LaSi₂ [I4₁/amd, No. 141], randomly distributed Si vacancies, 9% of Si sites, equivalent to 6.2 per 100 total lattice sites
functional: r²SCAN on PBEsol geometries
remark: from only one cell
rough proportion of the projected density of states (PDOS) at the Fermi energy due to lanthanum: 58 %
rough proportion of the projected density of states (PDOS) at the Fermi energy due to silicon: 42 %

NiSi [Pnma, No. 62], Cu randomly substituted for Ni, 24% of Ni sites, equivalent to 12.0 per 100 total lattice sites
functional: r²SCAN on PBEsol geometries
remark: a cell changed shape, which a film might not allow
rough proportion of the projected density of states (PDOS) at the Fermi energy due to nickel: 66 %
rough proportion of the projected density of states (PDOS) at the Fermi energy due to silicon: 23 %
rough proportion of the projected density of states (PDOS) at the Fermi energy due to copper: 12 %

Ti₇₂W₁₈N₁₀ as a non-crystalline solid, rapidly cooled from the liquid state
functional: r²SCAN on PBEsol geometries
remark: a learned potential made the glass
approximate relative weight of Ti states in the projected DOS at E_F: 83 %
approximate relative weight of W states in the projected DOS at E_F: 16 %
approximate relative weight of N states in the projected DOS at E_F: 0.0 %

Cu [Fm-3m], randomly placed Zr atoms on Cu sites, 12.0 per 100 lattice sites
functional: r²SCAN on PBEsol geometries
rough proportion of the projected density of states (PDOS) at the Fermi energy due to copper: 71 %
rough proportion of the projected density of states (PDOS) at the Fermi energy due to zirconium: 29 %

NiSi2 [Fm-3m], randomly placed W atoms on Ni sites, 5.8 per 100 lattice sites, or 17% of the Ni sites
functional: r²SCAN on PBEsol geometries
rough proportion of the projected density of states (PDOS) at the Fermi energy due to nickel: 46 %
rough proportion of the projected density of states (PDOS) at the Fermi energy due to silicon: 29 %
rough proportion of the projected density of states (PDOS) at the Fermi energy due to tungsten: 25 %

NiAl [Pm3̄m, No. 221], Zr randomly substituted for Al, 6% of Al sites, equivalent to 2.8 per 100 total lattice sites
functional: r²SCAN on PBEsol geometries
rough proportion of the projected density of states (PDOS) at the Fermi energy due to nickel: 88 %
rough proportion of the projected density of states (PDOS) at the Fermi energy due to aluminum: 8 %
rough proportion of the projected density of states (PDOS) at the Fermi energy due to zirconium: 4 %

Al [Fm3̄m, No. 225], Ti randomly substituted for Al, concentration of 12.0 per 100 host sites
functional: r²SCAN on PBEsol geometries
rough proportion of the projected density of states (PDOS) at the Fermi energy due to aluminum: 35 %
rough proportion of the projected density of states (PDOS) at the Fermi energy due to titanium: 65 %

Mo [Im-3m], randomly placed Ir atoms on Mo sites, 3.0 per 100 lattice sites
functional: r²SCAN on PBEsol geometries
rough proportion of the projected density of states (PDOS) at the Fermi energy due to molybdenum: 94 %
rough proportion of the projected density of states (PDOS) at the Fermi energy due to iridium: 6 %

Cu₂Al₃ [P3̄m1, No. 164], anti-site disordering, long-range atomic order 0.75, ordered limit 1, random limit 0
functional: r²SCAN on PBEsol geometries
remark: a cell changed shape, which a film might not allow
rough proportion of the projected density of states (PDOS) at the Fermi energy due to aluminum: 38 %
rough proportion of the projected density of states (PDOS) at the Fermi energy due to copper: 62 %

amorphous Ru24Ta36C40, melt-quenched
functional: r²SCAN on PBEsol geometries
remark: some light atoms bonded to each other; one sample is partly crystalline; a learned potential made the glass
approximate relative weight of Ru states in the projected DOS at E_F: 49 %
approximate relative weight of Ta states in the projected DOS at E_F: 43 %
approximate relative weight of C states in the projected DOS at E_F: 8 %

Ru₃₅Zr₆₅ as a non-crystalline solid, rapidly cooled from the liquid state
functional: r²SCAN on PBEsol geometries
remark: not fully relaxed; a learned potential made the glass
approximate relative weight of Ru states in the projected DOS at E_F: 40 %
approximate relative weight of Zr states in the projected DOS at E_F: 60 %

CoSi₂ [Fm3̄m, No. 225], Cu randomly substituted for Co, 36% of Co sites, equivalent to 12.1 per 100 total lattice sites
functional: r²SCAN on PBEsol geometries
rough proportion of the projected density of states (PDOS) at the Fermi energy due to cobalt: 49 %
rough proportion of the projected density of states (PDOS) at the Fermi energy due to silicon: 34 %
rough proportion of the projected density of states (PDOS) at the Fermi energy due to copper: 17 %

TiSi2 [Fddd], randomly placed Cr atoms on Ti sites, 11.9 per 100 lattice sites, or 36% of the Ti sites, begun with parallel moments
functional: DFT-PBEsol
rough proportion of the projected density of states (PDOS) at the Fermi energy due to titanium: 41 %
rough proportion of the projected density of states (PDOS) at the Fermi energy due to silicon: 10 %
rough proportion of the projected density of states (PDOS) at the Fermi energy due to chromium: 49 %